With DFT (r2SCAN), we obtain for substitutional Ir on the Rh site in cubic Nb6MnRh [Pm-3] (1 in every 4 substituted) a substitutional energy of -0.74 eV.
Calculations on Mo substituting for Pb in rock-salt PbSe [Fm-3m] (1 in 16) with TM (remark: doubtful: it includes the strain energy of another functional's geometry) yield a substitutional energy of 2.41 eV.
Calculations on Ta substituting for Ag in AgNCO [P21/m] (1 in 8) with r²SCAN+D3(BJ) yield a substitutional energy of 2.47 eV.
Calculations on substitutional Sn on the Cu site in infinite-layer CaCuO2 (1 in every 8 substituted) with DFT (PBEsol) (remark: doubtful) yield a substitutional energy of -0.52 eV.
With PET-OMat-S (machine-learned potential), we obtain for substitutional vanadium on the Nb site in tetragonal NbMnPd2 [P4/mmm] (1 in every 8 substituted) a substitutional energy of 0.19 eV.
With r²SCAN+rVV10, we obtain for substitutional As on the Bi site in orthorhombic Cs2LiBi [Cmcm] (1 in every 8 substituted) a substitutional energy of -0.02 eV.
Calculations on substitutional Al on the Ni site in orthorhombic TiNiP [Pnma] (1 in every 8 substituted) with MACE-MPA-0 (machine-learned potential) yield a substitutional energy of 1.50 eV.
Calculations on Si substituting for Se in wurtzite MgSe [P63mc] (1 in 36) with DFT-LDA (remark: doubtful: it includes the strain energy of another functional's geometry) yield a substitutional energy of 5.42 eV.
With DFT-LDA, we obtain for substitutional Ga on the Si site (site 3 of 5) in monoclinic Sn6GeSi5 [Pm] (1 in every 10 substituted) (remark: doubtful: it includes the strain energy of another functional's geometry) a substitutional energy of -0.07 eV.
With AM05, we obtain for substitutional Au on the Ag site in tetragonal Y2AgSn [P4/mmm] (1 in every 8 substituted) (remark: doubtful: it includes the strain energy of another functional's geometry) a substitutional energy of -0.84 eV.
Calculations on substitutional Cd on the Zn site (site 2 of 2) in orthorhombic Sr2AuZn3 [Fmmm] (1 in every 18 substituted) with hybrid DFT (HSE06) yield a substitutional energy of -0.03 eV.
Calculations on substitutional Nb on the Ti site in tetragonal ordered Hf0.5Ti0.5Zn [P4/mmm] (1 in every 8 substituted) with DFT (r2SCAN) yield a substitutional energy of 0.58 eV.
With vdW-DF3-opt2, we obtain for In substituting for Sn (site 1 of 2) in Ni8AgCu4Sn3 [Pmmm] (1 in 6) (remark: doubtful: it includes the strain energy of another functional's geometry) a substitutional energy of 0.25 eV.
Calculations on substitutional Rb on the Ba site in tetragonal BaTeSe2 [P4mm] (1 in every 8 substituted) with hybrid DFT (HSE06) yield a substitutional energy of 2.34 eV.
Calculations on substitutional Ti on the vanadium site in hexagonal TaVGe [P-62m] (1 in every 9 substituted) with hybrid DFT (HSE06) (remark: doubtful: it includes the strain energy of another functional's geometry) yield a substitutional energy of 0.20 eV.
With PET-OMat-S (machine-learned potential), we obtain for substitutional Se on the S site (site 3 of 4) in triclinic LiMoS2 [P-1] (1 in every 24 substituted) a substitutional energy of 0.47 eV.
Calculations on substitutional Li on the Co site in B2 CoAl (1 in every 16 substituted) with MACE-MPA-0 (machine-learned potential) yield a substitutional energy of 1.08 eV.
Calculations on substitutional Tl on the Al site (4-fold site) in tetragonal Sr2Ag4ZnAl3 [P-4m2] (1 in every 12 substituted) with PET-OMat-S (machine-learned potential) yield a substitutional energy of 0.20 eV.
Calculations on substitutional Li on the Au site in tetragonal MgAu2Sn [P4/mmm] (1 in every 16 substituted) with SCAN (remark: doubtful: it includes the strain energy of another functional's geometry) yield a substitutional energy of -0.60 eV.
Calculations on Au substituting for Ru in hcp Ru [P63/mmc] (1 in 36) with DFT-LDA (remark: doubtful: it includes the strain energy of another functional's geometry) yield a substitutional energy of 1.13 eV.
Calculations on substitutional Nb on the Ta site (6-fold site) in monoclinic Zr2Ta4C5Si [Pm] (1 in every 8 substituted) with DFT (r2SCAN) yield a substitutional energy of 0.07 eV.
Calculations on substitutional O on the N site (site 1 of 3) in trigonal Al5BN3As3 [P3m1] (1 in every 12 substituted) with DFT-LDA (remark: doubtful: it includes the strain energy of another functional's geometry) yield a substitutional energy of -0.99 eV.
With vdW-DF3-opt1, we obtain for Sb substituting for Bi (site 1 of 2) in La8SnBi4Te3 [R-3m] (1 in 8) (remark: doubtful: it includes the strain energy of another functional's geometry) a substitutional energy of -0.37 eV.
With DFT (PBEsol), we obtain for substitutional Ge on the Sb site in monoclinic ordered GaAs0.6Sb0.4 [Cm] (1 in every 6 substituted) (remark: doubtful) a substitutional energy of 0.34 eV.
With DFT (PBEsol), we obtain for substitutional Rh on the Ru site in rhombohedral Na4RuH6 [R-3c] (1 in every 4 substituted) a substitutional energy of 0.34 eV.
With DFT (PBEsol), we obtain for substitutional Ta on the Nb site in hexagonal YNbN2 [P63/mmc] (1 in every 8 substituted) a substitutional energy of -0.01 eV.
With hybrid DFT (HSE06), we obtain for Sb substituting for Ge in GeSi7 [C2/m] (1 in 6) (remark: doubtful: the cell isn't fully relaxed) a substitutional energy of 1.27 eV.
Calculations on Br substituting for Te (site 2 of 3) in Pb2SeTe [Pm] (1 in 6) with BEEF-vdW (remark: doubtful: it includes the strain energy of another functional's geometry) yield a substitutional energy of -0.66 eV.
With DFT (r2SCAN), we obtain for substitutional Mg on the Zn site in tetragonal TiAu3Zn2 [P4/mmm] (1 in every 8 substituted) a substitutional energy of -0.70 eV.
Calculations on substitutional Zn on the Si site in Heusler Co2FeSi (1 in every 8 substituted) with vdW-DF2 yield a substitutional energy of 0.01 eV.
Calculations on Ge substituting for Ga (site 4 of 7) in Ga7P3As4 [Imm2] (1 in 14) with DFT (PBEsol) yield a substitutional energy of 1.43 eV.
Calculations on substitutional Pb on the Bi site in tetragonal Ca2BiAs [P4/mmm] (1 in every 8 substituted) with PET-OMat-S (machine-learned potential) yield a substitutional energy of 0.31 eV.